1. SrGa3Al [I4mm]: r²SCAN ħω_p 4.56 eV, rms band velocity at the Fermi level 9.21 ×10⁵ m/s, electrical resistivity times electron MFP 23.3 ×10⁻¹⁶ Ω m², lowest plasma frequency ω$_p$ 2.78 eV, highest plasma frequency ω$_p$ in any direction 5.22 eV, resistivity × MFP along the best axis 18.3 ×10⁻¹⁶ Ω m²
2. AuP2 [C2/c]: r²SCAN ħω_p 4.23 eV, rms band velocity at the Fermi level 5.83 ×10⁵ m/s, electrical resistivity times electron MFP 17.0 ×10⁻¹⁶ Ω m², lowest plasma frequency ω$_p$ 3.22 eV, highest plasma frequency ω$_p$ in any direction 5.49 eV, resistivity × MFP along the best axis 10.4 ×10⁻¹⁶ Ω m²
3. ZrPt5Sb [P4/mmm]: r²SCAN ħω_p 2.99 eV, rms band velocity at the Fermi level 3.74 ×10⁵ m/s, electrical resistivity times electron MFP 22.6 ×10⁻¹⁶ Ω m², lowest plasma frequency ω$_p$ 2.74 eV, highest plasma frequency ω$_p$ in any direction 3.11 eV, resistivity × MFP along the best axis 21.2 ×10⁻¹⁶ Ω m²
4. W$_6$Mn$_7$ [R$\bar{3}$m]: r²SCAN ħω_p 1.68 eV, rms band velocity at the Fermi level 1.45 ×10⁵ m/s, electrical resistivity times electron MFP 27.5 ×10⁻¹⁶ Ω m², lowest plasma frequency ω$_p$ 1.63 eV, highest plasma frequency ω$_p$ in any direction 1.78 eV, resistivity × MFP along the best axis 24.9 ×10⁻¹⁶ Ω m²
5. Ni$_2$ZrSb [P6$_3$/mmc]: r²SCAN ħω_p 3.16 eV, rms band velocity at the Fermi level 2.86 ×10⁵ m/s, electrical resistivity times electron MFP 15.9 ×10⁻¹⁶ Ω m², lowest plasma frequency ω$_p$ 1.88 eV, highest plasma frequency ω$_p$ in any direction 3.63 eV, resistivity × MFP along the best axis 12.4 ×10⁻¹⁶ Ω m²
6. LaRhP [I41md]: r²SCAN ħω_p 3.20 eV, rms band velocity at the Fermi level 4.05 ×10⁵ m/s, electrical resistivity times electron MFP 20.2 ×10⁻¹⁶ Ω m², lowest plasma frequency ω$_p$ 2.64 eV, highest plasma frequency ω$_p$ in any direction 3.44 eV, resistivity × MFP along the best axis 17.5 ×10⁻¹⁶ Ω m²
7. Sr$_2$MgPt$_4$Zn$_3$ [P$\bar{4}$m2]: r²SCAN ħω_p 4.03 eV, rms band velocity at the Fermi level 5.95 ×10⁵ m/s, electrical resistivity times electron MFP 20.9 ×10⁻¹⁶ Ω m², lowest plasma frequency ω$_p$ 3.51 eV, highest plasma frequency ω$_p$ in any direction 4.27 eV, resistivity × MFP along the best axis 18.8 ×10⁻¹⁶ Ω m²
8. Sc$_5$VN$_6$ [C2/m]: r²SCAN ħω_p 1.87 eV, rms band velocity at the Fermi level 2.80 ×10⁵ m/s, electrical resistivity times electron MFP 46.5 ×10⁻¹⁶ Ω m², lowest plasma frequency ω$_p$ 1.19 eV, highest plasma frequency ω$_p$ in any direction 2.34 eV, resistivity × MFP along the best axis 31.4 ×10⁻¹⁶ Ω m²